DFT results

[PBEsol, at 300 K with vibrations] Ni2TiAl (space group Fm-3m): atomic volume at 300 K with phonon contributions (PBEsol) = 12.52 A^3/atom